First-principles data

At the GLLB-SC level, wurtzite magnesium selenide (uniaxial [11-20] strain of -1.5%) shows a hole mass (harmonic mean over directions) of 0.692 m_e.

At the DFT (PBEsol) level, CuInSi<sub>2</sub>O<sub>6</sub> in No. 146 (remark: doubtful: the gap is so narrow that the bands may be inverted) shows a hole mass (harmonic mean over directions) of 3.998 m_e.

According to DFT (LDA), C<sub>6</sub>H<sub>4</sub>IN<sub>3</sub> in No. 43 has a hole mass (harmonic mean over directions) of 2.018 m_e.

According to DFT (PBEsol), tantalum pentoxide in No. 12 ((010) in-plane biaxial strain of -1.5%) has a hole mass (harmonic mean over directions) of 1.247 m_e, an energy relative to the unstrained cell of 3.941 meV/atom and a mean in-plane stress, positive in tension of -2.172 GPa.

According to DFT (r2SCAN), a free-standing 2D crystal of zirconium disulfide has a hole mass (harmonic mean over directions) of 0.284 m_e.

At the MVS level, Zr<sub>2</sub>PtS<sub>4</sub>Se<sub>2</sub> in No. 8 shows a hole mass (harmonic mean over directions) of 0.514 m_e.

At the r²SCAN+D4 level, CsBe<sub>4</sub>As<sub>3</sub> in No. 123 shows a hole mass (harmonic mean over directions) of 0.278 m_e.

At the AM05 level, CaSbAsO<sub>6</sub> in No. 162 (in the SrSbAsO<sub>6</sub> lattice) (remark: doubtful) shows a hole mass (harmonic mean over directions) of 6.663 m_e.

According to r²SCAN+D3(BJ), sulfur dioxide in No. 41 (pressurized to 0.5 GPa) has a hole mass (harmonic mean over directions) of 1.760 m_e.

At the r²SCAN+D3(BJ) level, beryllium chloride in No. 72 (in the BeBr<sub>2</sub> lattice) shows a hole mass (harmonic mean over directions) of 3.451 m_e.

According to MVS, NaLi<sub>5</sub>S<sub>6</sub> in No. 155 has a hole mass (harmonic mean over directions) of 0.755 m_e.

According to DFT (r2SCAN), SrPtS<sub>2</sub>O in No. 63 has a hole mass (harmonic mean over directions) of 2.015 m_e.

At the mTASK level, ordered K<sub>0.4</sub>Na<sub>0.6</sub>Br in No. 12 (remark: doubtful) shows a hole mass (harmonic mean over directions) of 2.008 m_e.

At the mBJ level, ordered Sc<sub>0.6</sub>Ga<sub>0.4</sub>N in No. 119 ((001) in-plane biaxial strain of -1.2%) shows a hole mass (harmonic mean over directions) of 1.141 m_e.

According to DFT (r2SCAN), BaSrScSbO<sub>6</sub> in No. 146 (remark: doubtful) has a hole mass (harmonic mean over directions) of 1.434 m_e.

According to LAK, Al2AsSb in R3m has a hole mass (harmonic mean over directions) of 0.267 m_e.

At the mTASK level, TeSe<sub>3</sub>O in No. 1 shows a hole mass (harmonic mean over directions) of 0.826 m_e.

At the rev-vdW-DF2 level, β-vanadium pentoxide shows a hole mass (harmonic mean over directions) of 2.525 m_e.

At the DFT (PBEsol) level, ordered MgTiIrIn<sub>0.5</sub>Al<sub>0.5</sub> in No. 115 shows a hole mass (harmonic mean over directions) of 0.681 m_e and a median energy of the optical transitions of 2.366 eV.

According to rev-vdW-DF2+SOC, LaHI<sub>2</sub> in No. 194 has a hole mass (harmonic mean over directions) of 2.918 m_e.

According to PBEsol+D3, C<sub>8</sub>H<sub>6</sub>N<sub>2</sub>O<sub>2</sub>Se<sub>4</sub> in No. 2 (pressurized to 1.5 GPa) has a hole mass (harmonic mean over directions) of 0.297 m_e.

According to r²SCAN+D3(BJ), C<sub>2</sub>H<sub>2</sub>N<sub>2</sub>S in No. 62 (remark: doubtful) has a hole mass (harmonic mean over directions) of 3.524 m_e.

At the DFT (r2SCAN) level, AgZn2GaS4 in Ama2 shows a hole mass (harmonic mean over directions) of 0.531 m_e and an energy relative to the I-42m order of 44.33 meV/atom.

At the vdW-DF2 level, ordered Mg<sub>0.8</sub>Zn<sub>0.2</sub>Se in No. 160 shows a hole mass (harmonic mean over directions) of 0.463 m_e.

According to DFT (r2SCAN), Cs2SiS3 in C2/m (remark: doubtful) has a hole mass (harmonic mean over directions) of 2.171 m_e.

According to rVV10, C<sub>14</sub>H<sub>24</sub>Si<sub>2</sub> in No. 12 (pressurized to 2 GPa) (remark: doubtful) has a hole mass (harmonic mean over directions) of 2.192 m_e.

As measured, Bi2Se3 (R-3m) has a hole mass of 0.125 m_e. According to DFT (PBEsol), Bi2Se3 in R-3 (remark: doubtful) has a hole mass (harmonic mean over directions) of 0.198 m_e.

According to r²SCAN+D3(BJ), C<sub>4</sub>H<sub>8</sub>CuN<sub>2</sub>O<sub>4</sub> in No. 14 has a hole mass (harmonic mean over directions) of 4.400 m_e and a largest spin moment on one atom of 0.667 μB.

According to SOGGA, LiRhSi2O6 in R3 (remark: doubtful) has a hole mass (harmonic mean over directions) of 3.000 m_e.

At the DFT (PBEsol) level, LiCdInSe<sub>3</sub> in No. 8 shows a hole mass (harmonic mean over directions) of 0.364 m_e, a shear modulus (Hill average) of 13.54 GPa, a Young's modulus (Hill average) of 36.22 GPa, a Poisson's ratio (Hill average) of 0.337 and a longitudinal speed of sound in a polycrystal of 3.348 km/s.

At the DFT (PBEsol) level, ordered PbMo<sub>0.5</sub>W<sub>0.5</sub>O<sub>4</sub> in No. 82 shows a hole mass (harmonic mean over directions) of 1.360 m_e.

According to MS2, Zn2Pb2SSe2Te in Amm2 (remark: doubtful) has a hole mass (harmonic mean over directions) of 0.610 m_e.